| compound | symmetry | system | functional | result |
|---|---|---|---|---|
| Sn2Si5C2Ge5 | #1 | - | SOGGA | density of states within about 0.4 eV of the Fermi level 0.130 states/eV per atom |
| Pb2O3 | R-3 | (11-20) surface, 11.5 Å film | PBEsol | ionization energy 5.93 eV |